Computed values

When half-Heusler PtMgSb is calculated with PBEsol+SOC, the electron-phonon resistivity at 300 K is 13 μΩ-cm.
We ran GGA-PBEsol on Cu₈BaAs₄ in I4/m and found that its electron-phonon resistivity at 300 K is 34 μΩ-cm.